DFT results

YNiAs2 (P4/nmm) was studied in DFT-r2SCAN, where its states at the Fermi level equals 0.77 per eV per atom.
Within r²SCAN+U, NiFe(BO3)2 (R-3) is found to have a quadrupole coupling size (O) of 4.88 MHz and a highest NQR line (O) of 1.46 MHz.
Within DFT-r2SCAN, Mg2IrPd (P4/mmm) is found to have an electrons per atom (filled shells, Ir 5d) of 8.6, a band centre from the Fermi level (filled shells, Ir 5d) of -1.96 eV, an electrons per atom (filled shells, Pd 4d) of 9.6 and a band centre from the Fermi level (filled shells, Pd 4d) of -2.98 eV.
USe2Cl (Cmcm) was studied in r²SCAN+rVV10, where its states at the Fermi level per eV per atom of its element (U 6d) equals 0.064, its states at the Fermi level per eV per atom of its element (U 5f) equals 0.87, its states at the Fermi level per eV per atom of its element (Se 4p) equals 0.21 and its states at the Fermi level per eV per atom of its element (Cl 3p) equals 0.032.
Within DFT-r2SCAN, KPd2(PO4)3 (R-3) is found to have an energy above hull of 2 meV/atom, a cohesive energy of 4.67 eV/atom and a density of 4.09 g/cm³.
Within DFT-r2SCAN, Rb2Hg2TeO6 (C2/m) is found to have a mean electron mass of 0.39 m_e.
Nb2RhIr3 (Cmmm) was studied in DFT-r2SCAN, where its colour CIELAB (L*) equals 83, its colour CIELAB (a*) equals 1, its colour CIELAB (b*) equals -1 and its colour CIELAB (C*) equals 2.
Within r²SCAN+rVV10, C21H16FN (P-1) is found to have a mean electron mass of 7.80 m_e.
AgNiF6 (R-3) was studied in r²SCAN+U, where its elastic constant (C15) equals -10.2 GPa.
Ag4CuCl5 (R3m) was studied in DFT-HSE06, where its theoretical least direct gap equals 1.83 eV and its theoretical band gap with spin-orbit coupling equals 1.78 eV.
Within DFT-r2SCAN, Rh6Ir2Cu (C2/m) is found to have a width of hyperbolic range of 0.00 eV and a mean interband ε2 from 800 to 2500 nm of 132.
BaCa19 (P4/mmm) was studied in DFT-r2SCAN, where its energy of formation equals 0.01 eV/atom.